{"compound": "chalcopyrite CuGaSe2", "system": "point defect Mn(Cu), -1.6% biaxial strain in the (001) plane, 1/8 doping", "method": "PBEsol", "unit-cell parameter a [Å]": 5.486, "c-axis lattice parameter [Å]": 11.47, "mean dopant–neighbour distance over the 4 closest atoms [Å]": 2.423, "lattice volume change on a per-atom basis [%]": 0.968}
{"compound": "ordered Ga0.5Al0.5N", "space_group": "P3m1", "system": "point defect Ge(Al) (site 2 of 2), 1/8 substitution", "method": "PBEsol", "unit-cell parameter a [Å]": 3.162, "c-axis lattice parameter [Å]": 10.24, "mean dopant–neighbour distance over the 4 closest atoms [Å]": 1.957, "lattice volume change on a per-atom basis [%]": 1.590}